Calculated properties

PdBe₁₂ [I4/mmm], nickel on the palladium site (NiPd), 1 in 4 by HSE06 → substitutional energy 1.09 eV
CdSiN2 [Pna21], O substituting for N (site 2 of 2), 1 in 16 by r2SCAN → substitutional energy -1.26 eV
HgCd₃S₂Se₂ [R3m], lithium on the mercury site (LiHg), 1 in 4 by HSE06 → substitutional energy -0.49 eV
LuLaCs₂S₄ [P3̄m1], hafnium on the lanthanum site (HfLa), 1 in 4 by MACE-MPA-0 (machine-learned potential) → substitutional energy 1.80 eV
V₄C₂PS [P6̄m2], nitrogen on the carbon site (N_C), 1 in 8 by PET-OMAD-S (machine-learned potential) → substitutional energy -1.14 eV
Ga₅In₃Se₄S₄ [P3m1], iodine on the selenium site (ISe) (site 4 of 4), 1 in 12 by PET-OMAD-S+D3(BJ) (machine-learned potential) → substitutional energy 0.67 eV
B4P2AsSb [Pmm2], Ge substituting for B (next to 2 P and 2 Sb), 1 in 16 by r2SCAN+rVV10 → substitutional energy 2.53 eV
zircon-type VLuO₄ [I4₁/amd], lanthanum on the lutetium site (La_Lu), 1 in 6 by HSE06 → substitutional energy 0.18 eV
V₄C₂Si [Cmcm], antimony on the silicon site (Sb_Si), 1 in 6 by r2SCAN → substitutional energy 2.10 eV
VCo6Ge [P4/mmm], In substituting for Ge, 1 in 4 by r2SCAN+rVV10 (remark: doubtful) → substitutional energy 0.90 eV
Pd₉TaMg₂ [P4/mmm], cadmium on the magnesium site (CdMg), 1 in 8 by SevenNet-0 (machine-learned potential) → substitutional energy 0.93 eV
BeCN₂ [I4̄m2], boron on the carbon site (BC), 1 in 9 by LAK (remark: doubtful: it includes the strain energy of another functional's geometry) → substitutional energy 0.88 eV
Ba2Ta5O9 [P4/mmm], S substituting for O (site 1 of 4), 1 in 18 by r2SCAN (remark: doubtful: two programs disagree under PBEsol) → substitutional energy 5.73 eV
AgTi₂ [I4/mmm], rhenium on the titanium site (ReTi), 1 in 18 by PBEsol → substitutional energy 0.63 eV
InRh₃Mg₂ [P4/mmm], tin on the indium site (SnIn), 1 in 4 by r2SCAN+SOC → substitutional energy -0.35 eV
Mo₂Ta₂CN [P3̄m1], oxygen on the carbon site (OC), 1 in 4 by r2SCAN → substitutional energy -0.86 eV